We ran DD-PBE0 on HSE06 geometries on a C–C defect pair (C$_{N}$–C$_{N}$) in c-BN (charge -1, spin 1/2, about C2v symmetry, nucleus: B with 3 N at 1.56 to 1.59 Å and 1 C at 1.61 Å, 1.61 Å from the atom with the most spin, mean of 2 alike) and found that its isotropic ¹¹B hyperfine coupling constant is 40.9 MHz, its A$_{dip}$(¹¹B) (A∥ = A$_{iso}$ + 2A_dip) is 8.23 MHz, its ¹¹B quadrupolar coupling constant C$_Q$ is -0.88 MHz and its net unpaired spin inside the atomic Voronoi polyhedron is 0.069 electrons. We ran PBEsol on HSE06 geometries on a B–Sc defect pair (B$_{Mg}$–Sc$_{Mg}$) in MgO (charge -1, spin 1/2, about Cs symmetry, nucleus: B with 1 O at 1.37 Å, 2 Mg at 2.33 Å and 1 Sc at 2.38 Å, part of the defect and with the most spin) and found that its isotropic ¹¹B hyperfine coupling constant is 204 MHz, its A$_{dip}$(¹¹B) (A∥ = A$_{iso}$ + 2A_dip) is 32.5 MHz, its ¹¹B quadrupolar coupling constant C$_Q$ is 3.72 MHz and its net unpaired spin inside the atomic Voronoi polyhedron is 0.520 electrons. When B on C's site next to Ge on Si's site in 4H-SiC [P63mc] (4H polytype, charge +1, spin 1, on the hexagonal site of Si and the quasi-cubic site of C, about C1 symmetry, nucleus: B with 3 Si at 1.93 to 2.00 Å and 1 Ge at 2.04 Å, part of the defect and with the most spin) is calculated with r2SCAN on HSE06 geometries (remark: the ground state is unsure; in a test radical the isotropic part was over 25% off the all-electron value), the isotropic ¹¹B hyperfine coupling constant is 24.8 MHz and the A$_{dip}$(¹¹B) (A∥ = A$_{iso}$ + 2A_dip) is -8.81 MHz. When a B–Li defect pair (B$_{Ga}$–Li$_{Ga}$) in GaN (charge -1, spin 1/2, about C1 symmetry, nucleus: B with 4 N at 1.61 to 1.66 Å, part of the defect, 1.61 Å from the atom with the most spin) is calculated with PBEsol on HSE06 geometries, the isotropic ¹¹B hyperfine coupling constant is -15.2 MHz, the A$_{dip}$(¹¹B) (A∥ = A$_{iso}$ + 2A_dip) is 1.93 MHz, the ¹¹B quadrupolar coupling constant C$_Q$ is 0.22 MHz and the net unpaired spin inside the atomic Voronoi polyhedron is -0.005 electrons. We ran DD-PBE0 on HSE06 geometries on a B–Si defect pair (B$_{Si}$–Si$_{Hf}$) in HfO$_4$Si [I4$_1$/amd, #141] (charge 0, spin 1/2, about C1 symmetry, nucleus: B with 3 O at 1.38 to 1.39 Å, part of the defect, 3.07 Å from the atom with the most spin) (remark: a lower, rearranged state exists) and found that its isotropic ¹¹B hyperfine coupling constant is -0.11 MHz, its A$_{dip}$(¹¹B) (A∥ = A$_{iso}$ + 2A_dip) is 0.70 MHz, its ¹¹B quadrupolar coupling constant C$_Q$ is 3.47 MHz and its net unpaired spin inside the atomic Voronoi polyhedron is 0.000 electrons.